## amorphous In-Ga-Zn oxide (In:Ga:Zn = 3:2:1), O atom (neighbours Ga at 1.89 Å (which has 4 O), Zn at 2.05 Å (5 O), Ga at 2.08 Å (5 O), In at 2.14 Å (5 O)), defect-free, quenched sample 5, 1 eV broadening, energy scale calibrated to ZnO's measured peak
r2SCAN with half a core hole results
remark: not checked against measurements; a learned potential made the glass
peak cross-section of the O K-edge absorption (1st of 2 peaks): 0.98 Mb
peak cross-section of the O K-edge absorption (2nd of 2 peaks): 1.41 Mb

## low-density amorphous InGaZnO<sub>4</sub> (4.75 g/cm³), O atom (neighbours Ga at 1.95 Å (which has 4 O), In at 2.15 Å (5 O), In at 2.16 Å (5 O), In at 2.62 Å (6 O)), pristine, quenched model 5, 1 eV broadening, energies calibrated against the measured ZnO peak
LAK with a full core hole on r2SCAN geometries results
remark: not checked against measurements; a learned potential made the glass
peak cross-section of the O K-edge absorption (1st of 2 peaks): 1.34 Mb
peak cross-section of the O K-edge absorption (2nd of 2 peaks): 0.55 Mb

## amorphous Ga-Zn-O with Ga:Zn = 1:1, O atom (neighbours Ga at 1.87 Å (which has 4 O), Zn at 1.99 Å (4 O), Zn at 2.04 Å (4 O), Zn at 2.08 Å (4 O)), pristine, quenched model 8, 1 eV broadening, energies calibrated against the measured ZnO peak
r2SCAN with half a core hole results
remark: not checked against measurements; a learned potential made the glass
peak cross-section of the O K-edge absorption (1st of 2 peaks): 1.25 Mb
peak cross-section of the O K-edge absorption (2nd of 2 peaks): 1.11 Mb

## amorphous In-Ga-O with In:Ga = 1:5, mean spectrum of 8 random O atoms, pristine, quenched model 5, 1 eV broadening, energies calibrated against the measured ZnO peak
LAK with a full core hole on r2SCAN geometries results
remark: not checked against measurements; a learned potential made the glass
peak cross-section of the O K-edge absorption (1st of 2 peaks): 1.12 Mb
peak cross-section of the O K-edge absorption (2nd of 2 peaks): 0.81 Mb

## amorphous In-Ga oxide (In:Ga = 1:2), O atom (neighbours Ga at 1.85 Å (which has 5 O), Ga at 1.85 Å (4 O), Ga at 1.98 Å (5 O)), defect-free, quenched sample 2, 1 eV broadening, energy scale calibrated to ZnO's measured peak
r2SCAN with half a core hole results
remark: not checked against measurements; a learned potential made the glass
peak cross-section of the O K-edge absorption (1st of 3 peaks): 1.25 Mb
peak cross-section of the O K-edge absorption (2nd of 3 peaks): 0.95 Mb
peak cross-section of the O K-edge absorption (3rd of 3 peaks): 0.39 Mb

## amorphous In-Ga-Zn oxide (In:Ga:Zn = 2:1:3), O atom (neighbours Ga at 1.82 Å (which has 4 O), Zn at 1.90 Å (4 O), In at 2.21 Å (6 O), In at 2.63 Å (6 O)), defect-free, quenched sample 3, 1 eV broadening, energy scale calibrated to ZnO's measured peak
r2SCAN with half a core hole results
remark: not checked against measurements; a learned potential made the glass
peak cross-section of the O K-edge absorption (1st of 3 peaks): 1.02 Mb
peak cross-section of the O K-edge absorption (2nd of 3 peaks): 0.98 Mb
peak cross-section of the O K-edge absorption (3rd of 3 peaks): 0.46 Mb

## amorphous In-Zn-O with In:Zn = 1:3, O atom (neighbours Zn at 1.94 Å (which has 4 O), Zn at 2.00 Å (3 O), Zn at 2.00 Å (4 O), Zn at 2.13 Å (4 O); 2.59 Å from the defect) at an O vacancy (charge 0; the missing O was bonded to 4 Zn; nearest metals Zn at 1.6 Å, Zn at 1.8 Å, Zn at 1.9 Å, Zn at 2.1 Å and Zn at 3.5 Å), broadening of 1 eV, energy axis shifted so the ZnO peak matches experiment
r2SCAN with a full core hole results
remark: not checked against measurements; a learned potential made the glass
peak cross-section of the O K-edge absorption (1st of 2 peaks): 1.02 Mb
peak cross-section of the O K-edge absorption (2nd of 2 peaks): 0.53 Mb

## amorphous phase of In-Ga-Zn-O with 4:1:1 cation stoichiometry, O atom (neighbours Ga at 1.82 Å (which has 4 O), In at 2.10 Å (4 O), In at 2.14 Å (5 O); 2.39 Å from the defect) at an O vacancy (charge 0; the missing O was bonded to 2 In and 1 Ga; nearest metals Ga at 1.6 Å, In at 1.8 Å, In at 2.5 Å, In at 3.3 Å and In at 3.5 Å), broadening of 1 eV, energy axis shifted so the ZnO peak matches experiment
r2SCAN with a full core hole results
remark: not checked against measurements; a learned potential made the glass
peak cross-section of the O K-edge absorption (1st of 3 peaks): 1.17 Mb
peak cross-section of the O K-edge absorption (2nd of 3 peaks): 0.67 Mb
peak cross-section of the O K-edge absorption (3rd of 3 peaks): 0.46 Mb